Simulation summary

compound & case & method & remark & result \\
\hline
OH-terminated m-HfO₂(1̄11) (terminal OH: 2.3 nm⁻², bridging OH: 2.3 nm⁻²) & C atom (bonded to N and 3 C; one of 2 alike) of intact adsorbed W(NtBu)2(NMe2)2, adsorbate coverage of 0.57 per nm² & r2SCAN ΔSCF on r2SCAN+rVV10 geometries & its lab check passed, but had no case like this; at best metastable, as a reacted form is lower & C 1s core-level binding energy (CLBE, from the surface's pre-adsorption vacuum level, aligned to one measured peak) 291.09 eV \\
hydroxylated α-Al₂O₃(0001) (5.1 terminal OH/nm², 5.1 bridging OH/nm²) & C atom (in C3H9Si; bonded to 3 H and Si; one of 3 alike) of reacted SiMe3Cl (split into C3H9Si (on O) and Cl (on Al)), adsorbate coverage of 0.73 per nm² & r2SCAN ΔSCF on r2SCAN+rVV10 geometries & its lab check passed, but had no case like this; other products may be lower & C 1s core-level binding energy (CLBE, from the surface's pre-adsorption vacuum level, aligned to one measured peak) 290.45 eV \\
bare Ir(111) & C atom (bonded to H, 2 C and Ru; C-C 1.42 to 1.44 Å, C-Ru 2.24 Å; one of 5 alike) of intact adsorbed RuCp2, coverage 0.98 per nm² & r2SCAN ΔSCF on r2SCAN+rVV10 geometries & its lab check passed, but had no case like this; partly dissociated, with a bond stretched by over 18%; at best metastable, as a reacted form is lower; a charge-transfer final state, so the main line may lie higher & C 1s BE (vs. E_F, one-point calibration to experiment) 284.56 eV \\
Si(100)-(2×1), with one F on each dimer atom & C atom (in C2H5O; bonded to 3 H and C) of reacted Si(OEt)4 (split into C6H15FO3Si (with F from the slab, with no bond to the surface) and C2H5O (on Si)), coverage 0.85 per nm² & PBEsol ΔSCF on r2SCAN+rVV10 geometries & its lab check passed, but had no case like this; other products may be lower & C 1s core-level binding energy (CLBE, from the surface's pre-adsorption vacuum level, aligned to one measured peak) 290.03 eV \\
a-SiO₂ (4.1 F/nm²) & C atom (bonded to 2 H, N and C) of intact adsorbed (3-aminopropyl)triethoxysilane, adsorbate coverage of 0.69 per nm² & PBEsol ΔSCF on r2SCAN+rVV10 geometries & its lab check passed, but had no case like this; one small patch, and a learned potential made the glass; the surface is metastable, as it has a lower form & C 1s core-level binding energy (CLBE, from the surface's pre-adsorption vacuum level, aligned to one measured peak) 291.83 eV \\
amorphous Si3N4 with 4.3 NH2 and 4.3 NH per nm² & C atom (in a molecule with no bond to the surface; bonded to 3 C and Ru; one of 2 alike) of intact adsorbed Ru(EtCp)2, coverage 0.86 per nm² & HSE06 ΔSCF on r2SCAN+rVV10 geometries & its lab check passed, but had no case like this; one small patch, and a learned potential made the glass; the surface is metastable, as it has a lower form & C 1s core-level binding energy (CLBE, from the surface's pre-adsorption vacuum level, aligned to one measured peak) 289.09 eV \\
bare monoclinic-phase ZrO₂ (1̄11) substrate & C atom (in C3H9Si; bonded to 3 H and Si; one of 3 alike) of reacted SiMe3(OMe) (split into C3H9Si (on O) and CH3O (on Zr)), adsorbate coverage of 0.75 per nm² & r2SCAN ΔSCF on r2SCAN+rVV10 geometries & its lab check passed, but had no case like this; other products may be lower & C 1s core-level binding energy (CLBE, from the surface's pre-adsorption vacuum level, aligned to one measured peak) 289.56 eV \\
SH- and H-passivated Ge(100)-2×1 (one of each per dimer, SH lining one side of the row and H the other) & C atom (in C2H6Al; bonded to 3 H and Al; one of 2 alike) of the adsorbed product of the step S-H* + AlMe3 → S-AlMe2* + CH4, adsorbate coverage of 0.78 per nm² & r2SCAN ΔSCF on r2SCAN+rVV10 geometries & its lab check passed, but had no case like this; the product may have lower forms & C 1s core-level binding energy (CLBE, from the surface's pre-adsorption vacuum level, aligned to one measured peak) 288.10 eV \\